Calculated properties

Compound	Symmetry	System	Method	Remark	ΔE_f [eV per atom]	experimental value
monoclinic AlGaHfMoO8	Cm	-	SCAN	doubtful: it includes the strain energy of another functional's geometry	-2.75	-
tetragonal zirconium dioxide	P4_2/nmc	-	DFT-LDA	doubtful: it includes the strain energy of another functional's geometry	-3.86	ZrO2 (monoclinic, P21/c): formation enthalpy -258.5 kcal/mol, or -3.737 eV/atom (298 K)
rhombohedral SbGaSe2Te	R3m	free-standing 2D crystal, 1-layer-thick film	PBE+D3(BJ)	-	-0.21	-
Be2ZnCdSe3Te	Pmm2	-	SevenNet-l3i5 (machine-learned potential)	-	-0.61	-
orthorhombic SbVTe4	Pmn2_1	-	GGA-PBE	doubtful: it includes the strain energy of another functional's geometry	0.02	-
TiMoC	P3m1	-	PET-OMAD-S (machine-learned potential)	-	-0.56	-
monoclinic In3Al3SbP3As2	Cm	-	GGA-PBEsol	-	-0.28	-
monoclinic Fe6Co4NiPt	C2/m	-	BLYP	doubtful: it includes the strain energy of another functional's geometry	-0.02	-